DFT results

Compound; Symmetry; Case; Functional; Remark; Result
AlGa7As8; R3; substitutional Ti on the Ga site (site 3 of 3), 1 out of 14; GGA-PBEsol; -; "net spin magnetization integrated over the cell 0.926 Bohr magnetons; largest local spin magnetic moment μ_spin 0.580 Bohr magnetons"
TcCaF6; Fm-3m; neutral vacant Tc site, 32 atoms per supercell; DFT-LDA; doubtful: the average over energy may be far from the value at the Fermi level itself, and can even change the other way; near-Fermi-level density of states (DOS, window half-width ≈ 0.4 eV) 1.282 states/eV per atom
BaAl2Ti2O8; P-3; Si substituting for Al, 1 in 4; HSE; -; "computed largest gap near EF 5.572 eV; computed HOMO-LUMO gap 0.000 eV; net spin magnetization integrated over the cell 1 Bohr magnetons; largest local spin magnetic moment μ_spin 0.831 Bohr magnetons"
SnNi8As2 (100) surface; P-1; film 4.1 angstroms in thickness; DFT-LDA; -; near-Fermi-level density of states (DOS, window half-width ≈ 0.2 eV) 0.901 states/eV per atom